Computed values

DFT-r2SCAN run on low quartz (SiO2), complex of a C dopant on a Si site and a Ga dopant on a Si site, q = -1 finished: atoms-in-molecules (AIM) charge of one oxygen atom 0.7 Å from the defect's center = -1.27 e, atoms-in-molecules (AIM) charge of one oxygen atom 2.0 Å from the defect's center = -1.41 e, partial charge q from Bader analysis of one O atom 2.4 Å away from the defect center, the lower in signed value of 2 types there = -1.50 e, partial charge q from Bader analysis of one O atom 2.4 Å away from the defect center, the higher in signed value of 2 types there = -1.39 e, atoms-in-molecules (AIM) charge of one oxygen atom 2.6 Å from the defect's center = -1.39 e, atoms-in-molecules (AIM) charge of one oxygen atom 2.8 Å from the defect's center = -1.50 e
LAK on r2SCAN geometries run on diamond-cubic Ge (Fd-3m) with 3.12% of its atoms replaced by Si (1.4×10²¹ cm⁻³), periodically doped with neutral impurities, r2SCAN cell parameters from before doping, excluding SOC, CB edge read at the L point (remark: the same calculation in HSE06 missed its lab check) finished: calculated change in E_g with doping (host-like valence edge to host-like conduction edge) = 0.028 eV